Calculated properties

With LDA, we obtain for Zr2RhAu6 (C2/m, No. 12) a calculated band gap of 0.00 eV.